According to PBEsol, the (010) facet of Fe2P2O7 (space group C2/m) (11.9 Å film) has a maximum spin magnetic moment on a single atom of 3.471 Bohr magnetons. At the r2SCAN+D4 level, a neutral P monovacancy (VP) (site 1 of 7) in InGa4Al2P7 (space group R3m) (42-atom cell) shows a maximum spin magnetic moment on a single atom of 0.098 Bohr magnetons. At the TASK level, EuMoO4 (space group C2/c) shows a maximum spin magnetic moment on a single atom of 6.364 Bohr magnetons. At the r2SCAN+rVV10 level, VF3 (space group Pnma) shows a maximum spin magnetic moment on a single atom of 1.647 Bohr magnetons.